SiO2(101) [P4_12_12] grown on Ba3P2O8(0001) by r2SCAN+rVV10 with HSE06 band edges → valence-band edge of SiO2 above that of Ba3P2O8 -3.46 eV, conduction-band edge of SiO2 above that of Ba3P2O8 -2.96 eV
Al0.0625Ga0.9375As0.5625Sb0.4375/InxGa1−xAs (x = 0.5) heterojunction grown on InP(001) by HSE06 + SOC → conduction-band edge of In0.5Ga0.5As above that of Al0.0625Ga0.9375As0.5625Sb0.4375 -0.440 eV, valence-band edge of Al0.0625Ga0.9375As0.5625Sb0.4375 above that of In0.5Ga0.5As 0.328 eV, computed bandgap of Al0.0625Ga0.9375As0.5625Sb0.4375 0.764 eV, computed bandgap of In0.5Ga0.5As 0.652 eV
TbZn(110)/rhombohedral Al2O3(01-12) interface by r2SCAN+rVV10 (remark: this method failed a lab check: work of separation) → work of separation W_sep 1.45 J m-2
Fm-3m BaO(100) on Fd-3m Ge(100), fit 3 by r2SCAN+rVV10 with HSE06 band edges → valence-band edge of BaO above that of Ge -1.90 eV, conduction-band edge of BaO above that of Ge 0.653 eV
body-centered cubic W(100)/t-HfO2(001) interface by r2SCAN+rVV10 → shortest nearest-neighbor distance across the interface 2.00 Å, potential step due to the interface dipole -0.329 eV
ZrOsB [I41/amd] by r2SCAN meta-GGA → volume per atom 13.5 Å³/atom
bilayer of FeGa2S4 by r2SCAN+rVV10 (remark: this method failed a lab check: work of separation) → ideal work of separation 0.263 J m-2
Mo(110) on CaMoO4(001) (scheelite structure) by r2SCAN+rVV10 with HSE06 band edges → φBn 0.559 eV
Ba3SrO4(100) surface [Pm-3m] by r2SCAN meta-GGA → surface energy σ 0.41 J m-2
NiGa on InGaAs2(110) by r2SCAN meta-GGA → interfacial energy 0.928 J m-2
KBr(100) grown on PbTe(100) by r2SCAN+rVV10 with HSE06 band edges → valence-band edge of KBr above that of PbTe -2.61 eV, conduction-band edge of KBr above that of PbTe 2.52 eV
P-3m1 MgBr2(0001) on P-3m1 Sm2O2S(0001), fit 2 by r2SCAN+rVV10 → work of separation W_sep 0.236 J m-2, shortest nearest-neighbor distance across the interface 3.10 Å, potential step due to the interface dipole -0.224 eV
Fm-3m NaCl(100) on P42/nmc Zn3P2(100), fit 2 by r2SCAN+rVV10 → work of separation W_sep 0.453 J m-2, shortest nearest-neighbor distance across the interface 2.52 Å, potential step due to the interface dipole -1.37 eV
Fd-3m PrMg2(110) on F-43m ZnS(110) by r2SCAN+rVV10 (remark: this method failed a lab check: work of separation) → work of separation W_sep 1.54 J m-2
CaSnO3/AgNbO3 heterojunction grown on KTaO3(001) by a dielectric-dependent hybrid + SOC → valence-band edge of CaSnO3 above that of AgNbO3 -1.50 eV, computed bandgap of CaSnO3 4.83 eV, computed bandgap of AgNbO3 2.24 eV
HgxZn1−xSe (x = 0.5)/InxGa1−xAs (x = 0.4375) heterojunction grown on InP(110) by HSE06 + SOC (remark: this method failed a lab check: barrier for electrons) → conduction-band edge of In0.4375Ga0.5625As above that of Hg0.5Zn0.5Se 0.250 eV
F-43m CuBr(100) on P63mc ZnS(10-10) [4H polytype] by r2SCAN+rVV10 → work of separation W_sep 0.597 J m-2, shortest nearest-neighbor distance across the interface 2.23 Å, potential step due to the interface dipole 0.106 eV
InAs(110)/hexagonal MoTe2(0001) interface by r2SCAN+rVV10 → work of separation W_sep 0.269 J m-2, shortest nearest-neighbor distance across the interface 3.51 Å, potential step due to the interface dipole 0.134 eV
Rh(001) on a MgF2(101) (rutile type) substrate by r2SCAN+rVV10 with HSE06 band edges → φBn 3.68 eV
KBeAs [P6_3/mmc] by r2SCAN meta-GGA → magnetization M 0.00 μB per atom
Fe5Co4Al [P4/mmm] by r2SCAN meta-GGA → lattice mismatch strain with GaAs(001) for the best simple match that retains symmetry 0.2 %
TiN(001) on CaWO4(001) (scheelite structure) by r2SCAN+rVV10 (remark: this method failed a lab check: a work of adhesion's change between two substrates) → work of separation W_sep 0.730 J m-2, adhesion work (no more than twice the surface energy of the metal) 0.730 J m-2, equilibrium contact angle 126 deg
cubic ZnS(111)B grown on Sm2O2S(0001), coincidence cell 3 by r2SCAN+rVV10 with HSE06 band edges (remark: 4f levels left out) → valence-band edge of ZnS above that of Sm2O2S -0.459 eV, conduction-band edge of ZnS above that of Sm2O2S -0.988 eV
Lu2Nb4Ga3C3 [Cmcm] by r2SCAN meta-GGA → magnetization M 0.03 μB per atom
LiF(100) grown on LiBr(110), coincidence cell 3 by r2SCAN+rVV10 with HSE06 band edges → valence-band edge of LiF above that of LiBr -3.85 eV, conduction-band edge of LiF above that of LiBr 1.87 eV
CoSi2 on Cd2SeTe(001) by r2SCAN meta-GGA → interfacial energy 1.29 J m-2
Y3Ge5 deposited on Si(111) by r2SCAN meta-GGA → interfacial energy -0.247 J m-2
CaF2(110)/BiO2(100) interface, coincidence cell 3 by r2SCAN+rVV10 → work of separation W_sep 0.668 J m-2, shortest nearest-neighbor distance across the interface 2.38 Å, potential step due to the interface dipole -0.00745 eV
KI(100)/monoclinic HfZrO4(001) [ferroelectric hafnia (100)] interface by r2SCAN+rVV10 → work of separation W_sep 0.450 J m-2, shortest nearest-neighbor distance across the interface 2.84 Å, potential step due to the interface dipole -1.27 eV
β-Ga2O3/β-Al0.75In0.5Ga0.75O3 heterojunction grown on β-Ga2O3(−201) by a dielectric-dependent hybrid + SOC → conduction-band edge of β-Al0.75In0.5Ga0.75O3 above that of β-Ga2O3 0.180 eV, computed bandgap of β-Ga2O3 5.05 eV, computed bandgap of β-Al0.75In0.5Ga0.75O3 4.97 eV
P63mc AlN(0001)B on P-3m1 CaMg2N2(0001), fit 2 by r2SCAN+rVV10 → work of separation W_sep 2.45 J m-2, shortest nearest-neighbor distance across the interface 1.77 Å, potential step due to the interface dipole -0.245 eV
SrTe(100) grown on Sr3SiO5(101) by r2SCAN+rVV10 with HSE06 band edges → valence-band edge of SrTe above that of Sr3SiO5 2.03 eV, conduction-band edge of SrTe above that of Sr3SiO5 -1.38 eV